W at the Σ9 (114)[1-10] symmetric tilt grain boundary in fcc Rh, one solute atom per 1.23 nm² by DFT-PBEsol (remark: the same calculation in r2SCAN missed its lab check) → E_seg at the most favorable segregation site, relative to a substitutional site in bulk Rh (negative if bound) -0.19 eV
interfacial Co in the Rh(111)/Si3N4(0001) coincidence interface (beta polymorph of Si3N4), areal solute density 1/1.56 nm⁻², commensurate 25:3 surface cells, θ = 30°, ε(Si3N4) = 2%, 2% by DFT-PBEsol (remark: not checked against measurements; an idealized interface, with no sites tried inside the Si3N4) → E_seg at the most favorable segregation site, relative to a substitutional site in bulk Rh (negative if bound) -0.18 eV
phosphorus at the coincidence-lattice interface of rhodium (111) with the nitrogen-terminated (111) face of TiN, areal solute density 1/1.00 nm⁻², commensurate 16:13 surface cells, θ = 13.9°, ε(TiN) = -0.4%, -0.4% by DFT (r2SCAN) (remark: not checked against measurements; an idealized interface, with no sites tried inside the TiN) → E_seg at the most favorable segregation site, relative to a substitutional site in bulk Rh (negative if bound) -1.02 eV
interfacial Ni in the Rh(111)/SiO2(0001) coincidence interface (crystalline SiO2, α-quartz structure, O-terminated), solute replacing the most compressed Rh atom, one per 0.81 nm², 13:4 surface-cell coincidence, 13.9° rotation, strain on SiO2 -1.5% and -1.5% by DFT (r2SCAN) (remark: not checked against measurements; an idealized interface, with no sites tried inside the SiO2) → E_seg relative to a substitutional site in bulk Rh (negative if bound) -0.50 eV
Mg segregant at the Al-terminated Rh(111)/α-Al2O3(0001) coincidence interface, solute substitution for Rh at a distance of 3.2 Å from the interface plane, one solute per 0.75 nm², 3:1 surface-cell coincidence, 30° rotation, strain on Al2O3 -2.2% and -2.2% by DFT (r2SCAN) (remark: not checked against measurements; an idealized interface, with no sites tried inside the Al2O3; the cell's two interfaces act on each other across the thin layer; a lower structure may exist; a lower, rearranged form isn't counted; the host has moments that may be an artifact) → E_seg relative to a substitutional site in bulk Rh (negative if bound) -0.31 eV
Co at the Rh/TaN coincidence phase boundary, (111) plane of Rh against the Ta-terminated (0001) plane of WC-type TaN, solute at the most open of the Rh sites, 1.00 nm² of interface per solute, matching 16:13 surface unit cells, rotated 13.9°, TaN at 1.5% and 1.5% strain by DFT (r2SCAN) (remark: not checked against measurements; an idealized interface, with no sites tried inside the TaN) → E_seg relative to a substitutional site in bulk Rh (negative if bound) 0.20 eV